Formula & Space group & System & Theory & Remark & Result \\
\hline
orthorhombic Ru$_{4}$NbTa$_{2}$Ti & Cmmm & - & GGA-PBE & - & DOS within ~0.2 eV of E$_{F}$ 0.921 states/eV per atom \\
hexagonal ZrHfN$_{2}$ & P$\bar{6}$m2 & - & optB86b-vdW & - & DOS within ~0.2 eV of E$_{F}$ 0.267 states/eV per atom \\
hexagonal ZrBr$_{3}$ & P6$_{3}$/mcm & +2.4% biaxial strain in the (11-20) plane & optB88-vdW & doubtful & DOS within ~0.2 eV of E$_{F}$ 0.436 states/eV per atom \\
monoclinic Ga$_{3}$Ag$_{3}$Ca$_{2}$ & Pm & +3% biaxial strain in the (010) plane & vdW-DF2 & - & DOS within ~0.2 eV of E$_{F}$ 0.509 states/eV per atom \\
orthorhombic MnMoO$_{4}$ & Cmmm & - & GGA-PBEsol & - & DOS within ~0.2 eV of E$_{F}$ 0.525 states/eV per atom; electron spin polarization in an energy window around E$_{F}$ -39.00 %; maximum spin magnetic moment on a single atom 2.355 μB \\
monoclinic Bi$_{2}$Ag$_{3}$Ni$_{3}$ & Pm & on the lattice of Ni3Ag3Sn2 & r²SCAN & - & DOS within ~0.2 eV of E$_{F}$ 0.443 states/eV per atom \\
rhombohedral PbHgRh$_{2}$Li$_{4}$ & R3m & on the lattice of Li4Rh2ZnPb & GGA-PBE & - & DOS within ~0.2 eV of E$_{F}$ 0.343 states/eV per atom \\
tetragonal W$_{2}$MoN$_{3}$ & I4/mmm & at 6 GPa & r²SCAN+SOC & - & DOS within ~0.2 eV of E$_{F}$ 0.300 states/eV per atom \\